surface-hydroxylated m-HfO2(-111) (2.3 OH_t and 2.3 OH_br per nm²), O atom (in Cl3MoO; bonded to Mo) of the adsorbed product of the step O-H* + MoOCl4 → O-MoOCl3* + HCl, adsorption density 0.76 nm⁻²
functional: r²SCAN ΔSCF on r²SCAN+rVV10 geometries
remark: its lab check passed, but had no case like this; the product may have lower forms
O 1s initial-state shift vs. the substrate line: 1.28 eV

non-crystalline Si3N4 functionalized with NH2 at 4.3 groups/nm² and NH at 4.3 groups/nm², O atom (bonded to Ru, and to Si of the surface) of intact adsorbed RuO4, adsorption density 0.86 nm⁻²
functional: r²SCAN ΔSCF on r²SCAN+rVV10 geometries
remark: not checked against measurements; one small patch, and a learned potential made the glass; the surface is metastable, as it has a lower form; a bond of the surface opens
initial-state O 1s chemical shift referenced to Ru-bonded O in the free RuO4 molecule: -3.46 eV

HfO2 on (001) Si with a nitrided SiO2 IL, O atom (bonded to 2 Si at 1.65 to 1.66 Å with an angle of 142°; 1.7 Å from the defect's centre; 0.1 Å into the amorphous SiO2 from the Si/SiO2 interface at the channel's upper face) at a Si dangling bond (backed by two Si and one O) (charge 0; spin moment 1 μB; 0.4 Å into the Si from the Si/SiO2 interface at the channel's upper face) in a stack
functional: PBEsol ΔSCF on HSE06 geometries
remark: atoms' shifts narrowly missed their lab check; one small model of the interface
O 1s chemical shift due to initial-state effects, relative to the same atom in the defect-free system: 0.11 eV
final-state relaxation contribution to the O 1s BE shift vs. the same atom with no defect: -0.19 eV